Simulation summary

| Crystal | System | Method | Remark | Result |
|---|---|---|---|---|
| amorphous In-Ga-Zn-O (In:Ga:Zn = 2:3:1) | O atom (bonded to 2 In and 1 Ga; 3.81 Å from the defect) at an O vacancy holding two H (charge +2; as one H on metal and a hydroxyl; the missing O was bonded to 1 In and 2 Ga; nearest metals Ga at 1.8 Å, In at 2.2 Å, Ga at 2.5 Å, Ga at 3.4 Å and Ga at 3.8 Å) | DFT-r2SCAN | such values missed their lab check; a learned potential made the glass | ¹⁷O QCC (C_Q) 3.16 MHz; electric field gradient asymmetry parameter 0.48 |
| H-covered Si(001)-2×1 | reaction GeH3SiH3(g) + H* → SiH3* + GeH4(g) (exchange with a surface group; the molecule's Si atom gives one of its own H atoms to the leaving group, and takes the surface's) at a surface Si atom, 2.36 nm² cell | rev-vdW-DF2//r²SCAN+rVV10 | not checked against measurements | adsorption energy prior to reaction (negative values indicate binding) -0.38 eV; reaction energy after byproduct desorption, relative to the separated reactants -0.20 eV; reaction energy from isolated reactants to adsorbed products (before desorption) -0.34 eV; gaseous product desorption energy 0.14 eV |